Simulation summary

Mg2GeO4 in P-3m1 (ε_biax = -0.5% in the (0001) plane) was studied in rigid-ion Morse (force field), where its E_strain equals 0.357 meV/atom and its average in-plane stress (tensile positive) equals -1.028 GPa. Hf3ZrN2 in Amm2 (ε_biax = -3% in the (001) plane) was studied in PBE (remark: doubtful), where its E_strain equals 40.08 meV/atom.